Calculated properties

When TiRhNiCu (space group Pmmm) is calculated with MACE-MPA-0 (machine-learned potential), the lowest optical phonon at the zone centre (negative if imaginary) is 157.6 cm⁻¹.

We ran EAM (force field) on Cu2Co2PtNi (space group P4/mmm) (under biaxial strain of +0.5% in the (001) plane) and found that its lowest optical phonon at the zone centre (negative if imaginary) is 77.89 cm⁻¹.

We ran PBEsol on Cu2CdGeSeTe3 (space group Cm) (under biaxial strain of +0.75% in the (001) plane) and found that its lowest optical phonon at the zone centre (negative if imaginary) is 41.75 cm⁻¹.

We ran HSE06 on CsY2TlSe4 (space group P-6m2) and found that its lowest optical phonon at the zone centre (negative if imaginary) is 34.37 cm⁻¹.

When Ga4As2BiP (space group I-4) (+1.6% biaxial strain in the (110) plane) is calculated with GFN1-xTB (tight binding), the lowest optical phonon at the zone centre (negative if imaginary) is 49.26 cm⁻¹.

We ran SevenNet-0 (machine-learned potential) on Mg3Sc4Ru (space group P4/mmm) (remark: doubtful: it relaxed to a cell whose proportions differ from the given one's by over 8%) and found that its lowest optical phonon at the zone centre (negative if imaginary) is 58.22 cm⁻¹.

When Na3SeO4H (space group P-43m) is calculated with r²SCAN, the lowest optical phonon at the zone centre (negative if imaginary) is 130.4 cm⁻¹, the mean electronic relative permittivity is 2.713, the long-wavelength refractive index (mean over directions) is 1.647 and the birefringence (extraordinary less ordinary index) is 0.000.

When MnIr2Ga (space group P4/mmm) is calculated with SevenNet-0 (machine-learned potential) (remark: doubtful: it relaxed to a cell whose proportions differ from the given one's by over 8%), the lowest optical phonon at the zone centre (negative if imaginary) is 76.25 cm⁻¹.

We ran PBEsol on Ca3Cd (space group Pm-3m) and found that its lowest optical phonon at the zone centre (negative if imaginary) is 66.83 cm⁻¹.

When TaNbBi2 (space group Pmm2) (under biaxial strain of -2% in the (010) plane) is calculated with PBEsol (remark: doubtful: it relaxed to a cell whose proportions differ from the given one's by over 8%), the lowest optical phonon at the zone centre (negative if imaginary) is 40.18 cm⁻¹.

We ran PBEsol on LiBrF2 (space group P63/mmc) and found that its lowest optical phonon at the zone centre (negative if imaginary) is -67.93 cm⁻¹.

We ran r²SCAN on NbPt (space group Pmma) (+5.4% shear strain between [010] and [001]) and found that its lowest optical phonon at the zone centre (negative if imaginary) is 81.26 cm⁻¹.

When Al2PtPd (space group P4/mmm) is calculated with HSE06, the lowest optical phonon at the zone centre (negative if imaginary) is 70.39 cm⁻¹.

We ran PET-MAD-S 1.6 (machine-learned potential) on SrCuGaN (space group P4/nmm) and found that its lowest optical phonon at the zone centre (negative if imaginary) is 77.66 cm⁻¹.

When AuAl4Si (space group P4/mmm) is calculated with PBEsol, the lowest optical phonon at the zone centre (negative if imaginary) is 122.7 cm⁻¹.

When MoCr7 (space group I4/mmm) (under biaxial strain of +1% in the (001) plane) is calculated with PBEsol, the lowest optical phonon at the zone centre (negative if imaginary) is 167.3 cm⁻¹.